Simulation summary

Calculations on a Zn atom (bonded to 5 O; 3.44 Å from the defect) at interstitial H (charge +1; as a hydroxyl; nearest metals Ga at 2.3 Å, Ga at 2.4 Å, Zn at 2.6 Å, Zn at 2.6 Å and Ga at 2.9 Å) in amorphous form of InGaZnO4 with LAK on r2SCAN geometries (remark: such values missed their lab check; a learned potential made the glass) yield a ⁶⁷Zn quadrupole coupling C_Q (eQV_zz/h) of -12.6 MHz.